DFT results

A surface Al atom (bonded to 4 O, and to C of the adsorbate; 1.5 Å below the adsorbate-free surface's top heavy atom) beside reacted ZnEt2 (split into C2H5Zn (on O) and C2H5 (on Al)) on amorphous Al2O3 surface with OH at an areal density of 7.2 nm⁻² (coverage 0.45 per nm²) was studied in PBEsol ΔSCF on r2SCAN+rVV10 geometries (remark: its lab check passed, but had no case like this; one small patch, and a learned potential made the glass; the surface is metastable, as it has a lower form; its calibration, in a metal, may not carry over; other products may be lower), where its Al 2p3/2 core-level binding energy (CLBE, from the surface's pre-adsorption vacuum level, aligned to one measured peak) equals 78.66 eV.